First-principles data

crystal, space group, system, theory, result
Cu2HgGeTeS3, Cm, -, DFT-PBEsol, enthalpy of formation -0.26 eV atom⁻¹
CuNiO2, -, "(100) film, about 7 Å thick (on the ordered crystal's own axes), with Li for the outermost Cu", DFT-PBEsol, ⟨dNN⟩ 1.899 angstrom; distance between the outermost atomic planes 4.550 angstrom; substituent–host NN distance in the slab 1.936 angstrom